With r²SCAN+rVV10, we obtain for the reaction Si-H* + HfCp2Me2 → Si-Hf(C5H5)2Me* + CH4 (HfCp2Me2 = bis(cyclopentadienyl)dimethylhafnium) on Si(100)-(2×1), with one H on each dimer atom (1.18 nm² cell) (remark: not checked against measurements) a reaction energy before product desorption, relative to the separated reactants of -1.18 eV, a reaction energy from the separated reactants to the separated products of -1.00 eV and a byproduct desorption energy, E_des of 0.17 eV. With r²SCAN+rVV10//rev-vdW-DF2, we obtain for the dissociation of cyclo[CH(O)CH2CH2CHCHCH2CH2CH]* into COD* and O* on the Ir(111) surface (cod: 1,5-cyclooctadiene) (remark: the same calculation in rev-vdW-DF2 missed its lab check) a forward barrier Ea,fwd, referenced to the adsorbed reactant of 1.07 eV. With r²SCAN, we obtain for an O atom (neighbours In at 2.13 Å (which has 5 O), In at 2.15 Å (6 O), In at 2.51 Å (6 O), In at 2.54 Å (6 O); 1.97 Å from the defect) at an O vacancy (charge +2; the missing O was bonded to 4 In; nearest metals In at 2.0 Å, In at 2.4 Å, In at 2.5 Å, In at 2.7 Å and In at 3.2 Å) in amorphous In2O3 (remark: not checked against measurements; a learned potential made the glass; includes a lasting rearrangement of the glass; without the cell's charged background, about 0.2 eV higher per unit of positive charge; with the core hole its sign may differ) an O 1s binding energy shift in the initial-state approximation, relative to the O mean in the pristine film of 0.70 eV and a defect-induced initial-state shift in the O 1s binding energy of the same atom of 0.85 eV. Calculations on cleavage through a sheet of Mn on Cu sites in the (111) plane of Cu (Fm-3m) (4.52 Mn per nm² or 1 per 4 primitive cells of the plane, neutral cell, cut between atomic planes 2.06 Å apart) with r²SCAN yield a cohesive stress at a rigid separation of 2.2 Å of 3.98 GPa. Calculations on the dissociative attachment process e + MoF4 → F⁻ + MoF3 in the gas phase with r²SCAN-D4//ωB97X-D3(BJ) (remark: not checked against measurements) yield a thermodynamic threshold (T = 0 K) of 1.42 eV. Calculations on a free-standing (101) slab of tetragonal (P42/nmc) HfO2 with 6 cation layers (indexed on a 3.6 × 3.6 × 5.2 Å cell, bare, doped with 1 La for Hf and 1 F for O per 45 Å² cell, dopants in the second cation layer) with r²SCAN on r²SCAN+rVV10 geometries (remark: not checked against measurements; the doped film is only metastable) yield a solution energy (taking up hexagonal La2O3 and HF and giving off monoclinic HfO2 and H2O) of -1.227 eV per La and a Δ(E_vac,near − E_vac,far) on doping (faces near to and far from the dopants) of 0.41 eV. Calculations on Ge–Si bond oxidation by aqueous H2O2/HCl in the Ge(SiH3)(OH)2-SiH3 cluster model of SiGe (+3 explicit H2O, [preassociated etchant] = 1 M, stepwise oxidation) with r²SCAN-D4/SMD//B3LYP-D4 (remark: this method missed its lab check; the change with temperature is unreliable; ωB97M-V's barriers for Ge and SiGe are far above those from measured etch rates) yield a log10 of the per-bond transition state theory rate in s⁻¹ at 80 °C with 1 M preformed etchant complex of 0.7. With LDA, we obtain for a parallel bilayer of SnS2 on GaSe in AbbA BcA stacking (sites lettered from the bottom, anions in capitals, strained to a common lattice) (remark: not checked against measurements) a d_int (distance between the layers' facing atomic planes) of 2.927 Å, a dipole potential step (upper vacuum relative to lower vacuum) of -170.6 mV, an ω_shear (rigid layers) of 18.5 cm⁻¹ and a layer-breathing phonon frequency with the layers treated as rigid of 30.7 cm⁻¹.